Calculated properties

At the HSE06 level, near-interfacial oxygen vacancy in the HfSiO₄/Si(001) system (interface 1: HfSiO₄ on upper Si(001) face, distance into amorphous HfSiO₄: 0.8 Å, nearest neighbors of site: 2 Si) (remark: one site in one model; this method missed its lab check) shows an isotropic HFCC (29Si) of the atom with the largest spin population, charge state +1 of -399.3 MHz. At the ωB97M-V/SMD//B3LYP-D4 level, Si-N bond scission by aqueous H₃PO₄ in SiF₃-N(SiH₃)₂ (a model cluster for Si3N4) (associative pathway, 4 additional explicit waters, etchant concentration 1 mol/L) (remark: this method missed its lab check) shows an Eel(reactant complex) − Eel(separated reactants) of -37.8 kJ/mol, a TS1 electronic energy relative to the free reactants (Si-O bond forms) of -38.7 kJ/mol, an electronic energy of adduct IM1 with respect to the separated reactants of -62.5 kJ/mol, an electronic energy of the second saddle point (H transfer) relative to the separated-reactant asymptote of -25.6 kJ/mol, an electronic energy of the second reaction intermediate (adduct) measured from the reactants at infinite separation of -49.2 kJ/mol and an electronic energy of the third transition state (Si–N bond breaking) with respect to the separated reactants of -43.5 kJ/mol. At the rev-vdW-DF2 level, an ordered monolayer of the sulfonic acid C18H38O3S (R-SO3H → RSO3* + ½ H2, R = octadecyl) on pristine W(110) (4.72 molecules/nm², 1 per cell) (remark: not checked against measurements) shows a SAM formation energy per molecule vs the unfunctionalized surface and gas-phase precursor (negative if exothermic) of -3.98 eV, a ΔE_rxn per unit area (vs uncoated surface + gas, negative if exothermic) of -18.8 eV/nm² and a WF of the uncoated surface of 5.07 eV. At the PBEsol (partly with r2SCAN force constants) + T-matrix level, zinc in an interstitial position in diamond-cubic germanium (charge state q = 0) (remark: not checked against measurements; from a small supercell, whose images affect the defect strongly; the host's gap nearly or wholly closes in this functional; sensitive to a small gap between the defect's levels) shows a first (lowest) phonon-scattering resonance frequency, from phase shifts, whether sharp or broad of 1.6 THz. At the ωB97M-V//ωB97X-D3(BJ) level, the gas-phase dissociative electron attachment e⁻ + Hf(OMe)4(py) → Hf(OMe)4⁻ + pyridine (py: pyridine) (remark: not checked against measurements) shows a thermodynamic threshold energy at 0 K of 1.45 eV. At the r²SCAN level, a Ga atom (bonded to 4 O at 1.83 to 1.85 Å) in amorphous ternary oxide containing gallium and zinc in a mole ratio of 1 to 1 (no defects, quench #8) (remark: such values missed their lab check; a learned potential made the glass) shows a ⁷¹Ga C_Q of -8.2 MHz and an EFG asymmetry parameter η of 0.61. At the transition-state theory on r2SCAN+rVV10 level, a lone Pd adatom on stepped Al(111) at the B step (triangular microfacet) (remark: this method missed its lab check on barriers; the adatom is metastable, as it's lower once it enters or rearranges the surface) shows a step-down hop rate per path at 25 °C of 28 s⁻¹, a step-down hop rate per path at 100 °C of 4400 s⁻¹, a step-down hop rate per path at 250 °C of 1.4e+06 s⁻¹ and a step-down hop rate per path at 400 °C of 3.5e+07 s⁻¹. According to RPBE ΔSCF on r2SCAN+rVV10 geometries, a C atom (bonded to 2 H, N and C) of intact adsorbed (3-aminopropyl)triethoxysilane on Ru(0001) with one fcc-bound H atom per top-layer Ru atom (adsorbate coverage of 0.63 per nm²) (remark: its lab check passed, but had no case like this; at best metastable, as a reacted form is lower) has a C 1s binding energy (referenced to the Fermi level, calibrated to one measured line) of 285.57 eV. At the r2SCAN+rVV10 level, the band of the W-F stretch of F bonded to W (mixed with the bend of OH bonded to two Zn; the lower in wavenumber of 2 such; 2 modes per cell) at the reacting site after the step O-H* + WF6 → O-WF5* + HF on amorphous InGaZnO₄ surface carrying 6.9 × 10¹⁴ OH/cm² (cell covering 1.2 square nanometres) (remark: such values missed their lab check in r2SCAN+rVV10; one small patch, and a learned potential made the glass; the product may have lower forms) shows a mean harmonic wavenumber weighted by IR intensity of 631 cm-1 and a harmonic wavenumber after deuteration (H → D) of 590 cm-1. At the r2SCAN molecular dynamics level, the recoil ejection of TiH from the surface of pristine TiN(100) after an uptake of 2.8 H atoms nm⁻² (0.71 nm² cell, 0 K, one simulation of a 8.873 eV kick along the outward normal to the whole TiH unit, which is anchored by 5 Ti-N bonds and whose Ti sits 1.74 Å below the top atom) shows a surface-normal KE of TiH at 8.8 fs of 8.04 eV, a surface-normal KE of TiH at 19.3 fs of 5.93 eV, a surface-normal KE of TiH at 29.8 fs of 3.82 eV, a surface-normal KE of TiH at 44.8 fs of 2.07 eV, a surface-normal KE of TiH at 64.3 fs of 1.19 eV and a surface-normal KE of TiH at 91.3 fs of 0.71 eV. According to r2SCAN-D4 on a saddle from the learned potential OrbMol-v2, the gas-phase oxidative addition WCp2 + HF → WHCp2F (remark: not checked against measurements; DFT didn't confirm this saddle; strong spin-orbit coupling is left out) has an Eel(TS) − ΣE_el(isolated reactants) for the singlet path of 20.5 kJ/mol. At the PBEsol ΔSCF on r2SCAN+rVV10 geometries level, a Cl atom (bonded to Si) of intact adsorbed Si(nPr)Cl3 on hydroxylated anatase TiO₂(001) at a terminal OH coverage of 4.7 nm⁻² (adsorbate coverage of 0.78 per nm²) (remark: not checked against measurements; the real surface's full reconstruction is left out) shows a Cl 2p3/2 CLS vs. Cl bonded to Si in gas-phase Si(nPr)Cl₃ of -1.36 eV. According to HSE06, La on Zr's site next to a vacancy of O in HfZrO4 (space group Pc) (polar orthorhombic phase, Hf and Zr in alternate (001) planes, charge 0, spin 1/2, on the O site with 1 Hf and 2 Zr at a mean 2.11 Å, about C1 symmetry, nucleus: Zr with 6 O at 2.02 to 2.24 Å, 3.58 Å from the atom with the most spin) (remark: the isotropic part is numerically unsure by about 3 MHz; the isotropic part lacks core polarization) has a ⁹¹Zr principal hyperfine coupling constant of smallest magnitude of -25.3 MHz, a ⁹¹Zr principal hyperfine coupling constant of intermediate magnitude of -29.2 MHz and a ⁹¹Zr hyperfine interaction tensor eigenvalue of greatest magnitude of -61.4 MHz. According to r2SCAN+rVV10, the reaction O-H* + BCl3 → O-BCl2* + HCl (first ligand exchange) on hydroxylated HfO₂(1̄11) of the monoclinic phase, with 2.3 terminal and 2.3 bridging OH groups and 2.3 H₂O per nm² (calculated in a cell of 1.31 square nanometers) (remark: includes a rearrangement of the surface; other bonds change too) has a zero-point vibrational energy (ZPVE) correction to the adsorption energy prior to reaction of 0.03 eV. At the r²SCAN level, grain-boundary V in fcc Cu, S11 (113)[11̄0] symmetric tilt boundary (1 solute atom per 0.85 nm²) (remark: only its sign was checked against measurements) shows an effect of solute on work of separation, per solute atom, Rice-Wang (positive = cohesion-enhancing, negative = embrittling), without solute rearrangement to other surface sites of 0.26 eV and a change in the Griffith work of interfacial separation due to the solute (solute left at the site where cleavage finds it) of 0.05 J/m^2. According to r2SCAN+rVV10, the reaction Cl(g) → Cl(surface) on initially bare Si0.5Ge0.5(100), with buckled dimers (p(2×2)), after adsorbing 8.2 Cl per nm² (1.23 nm² cell) (remark: this method missed its lab check on metals; a rebuilt layer, which a real surface needn't reach; one random arrangement of the alloy) has an avg. reaction energy, zero to current coverage of -3.64 eV. At the HSE06 level, an O vacancy near the interface of orthorhombic Hf0.5Zr0.5O2(100) on amorphous Al2O3 (2.1 Å into the orthorhombic Hf0.5Zr0.5O2 from interface 2, at a site bonded to 1 Hf + 2 Zr) (remark: one site in one model; shallow levels aren't counted) shows a favored charge state at EF = EV of orthorhombic Hf₀.₅Zr₀.₅O₂ of 2 e and a lowest-formation-energy charge state at the CBM of orthorhombic Hf₀.₅Zr₀.₅O₂ of -2 e. At the PBEsol on rescaled r2SCAN geometries level, a suspended 0.44 nm diameter [101̄0]-oriented nanowire of intermetallic Pt₂Al₃ (space group P3̄m1, no. 164) (7 atoms/cell, cell formula Al₄Pt₃, 300 K, I ∥ wire axis) (remark: not checked against measurements; partly reconstructed from the ideal cut) shows a ballistic Landauer conductance at μ − EF = -0.2 eV of 0.997 G₀, a ballistic Landauer conductance at μ − EF = -0.1 eV of 0.924 G₀, a ballistic Landauer conductance at μ − EF = +0.1 eV of 0.802 G₀ and a ballistic Landauer conductance at μ − EF = +0.2 eV of 1.00 G₀. According to LAK on r2SCAN geometries, a Ga atom (bonded to 5 O; to 4 O without the defect; 3.87 Å from the defect) at interstitial H (charge -1; as H on metal; nearest metals Zn at 1.6 Å, In at 2.0 Å, Zn at 2.4 Å, Zn at 2.6 Å and Zn at 3.2 Å) in amorphous In-Ga-Zn oxide (In:Ga:Zn = 5:1:6) (remark: such values missed their lab check; a learned potential made the glass; usually not the lowest form at this charge; includes a lasting rearrangement of the glass) has a ⁷¹Ga C_Q of -15.8 MHz. At the r²SCAN level, an O vacancy near the interface of SiO2 on relaxed Si0.25Ge0.75(001) (0.1 Å into the Si0.25Ge0.75 from interface 1, total charge 0, reaction: Si-Si + HF → Si-F + H-Si) (remark: one path at one site in one model; an end point may not be fully relaxed; the path dips below its start; not checked against measurements) shows an initial-state energy relative to the isolated neutral site and gas-phase HF of -0.17 eV. At the optB88-vdW//rev-vdW-DF2 level, the reaction PH2* → PH* + H* on Rh(100) (remark: the same calculation in rev-vdW-DF2 missed its lab check; the saddle is mainly another motion than the bond's breaking) shows a reaction barrier measured from the adsorbed reactant of 0.05 eV. According to HSE06-D3(BJ)//r2SCAN+rVV10, the etch step (*Si)2(*SiCl)SiCl + HCl(g) → (*Si)(*SiCl)SiCl2 + *SiH (HCl breaking the Si-Si back bond; doped with As; As in place of a subsurface Si, two bonds from the site) on Si(100)-(2×1), with one Cl on each dimer atom (1.18 nm² cell) (remark: r2SCAN+rVV10 missed its lab check on barriers; a lower path may exist; a state is metallic, and so sensitive to the k-mesh; for very heavy doping, and the dopant's effect is uncertain by about 0.1 eV; its electronic state is in doubt; other bonds change too) has an energy barrier from the adsorbed reactants to the transition state of 1.73 eV, a saddle-point energy relative to the separated-reactant asymptote of 1.57 eV, a reverse barrier height (from an intermediate state) of 1.08 eV and a ΔE‡_overall (maximum of Ej − Ei with state j after state i) of 1.73 eV. At the rev-vdW-DF2 level, the decomposition of CCCHCCC* to CCHCC* + C2* on the (110) face of IrAl terminated by both aluminum and iridium and carrying 15.6 Al adatoms per square nanometer (1.02 nm² of surface per periodic cell) (remark: not checked against measurements; the surface itself rearranges; an adsorbed state may be short-lived) shows a reaction energy with each species adsorbed separately of 0.49 eV. According to a mean-field microkinetic model on r2SCAN+rVV10//rev-vdW-DF2 (worse than guessing on published processes), thermal ALD of CoSi2 on Co/Si-terminated CoSi2(110) from Co(iPr-dad)2, then SiH2I2 (doses: 10 Pa for 2 s then 100 Pa for 10 s, with 5 s purges, iPr-dad: 1,4-diisopropyl-1,4-diazabutadiene) (remark: this model missed its lab check; the model has no sink for the precursor's carbon, so any that stays limits growth; some by-products' volatility is assumed; no growth of CoSi2, with solid Si3N4 favoured; that may be false, as this functional puts deposition too far uphill) has a net growth per cycle (GPC) of Co at 100 °C of 0.00 atoms/nm², a net growth per cycle (GPC) of Si at 100 °C of 0.010 atoms/nm², a net growth per cycle (GPC) of Co at 200 °C of 0.00 atoms/nm², a net growth per cycle (GPC) of Si at 200 °C of 0.00 atoms/nm², a net growth per cycle (GPC) of Co at 300 °C of 0.00 atoms/nm² and a net growth per cycle (GPC) of Si at 300 °C of 0.00 atoms/nm².